Crystal	Theory	Remark	Excess energy of Sn on a substitutional site over the most favorable Sn configuration there [eV]	Energy of substitutional Sn paired with an Ir-site vacancy, relative to the lowest-energy Sn state there [eV]
Sn diffusion in bulk fcc Ir	RPBE	the same calculation in r2SCAN missed its lab check	0.00	1.12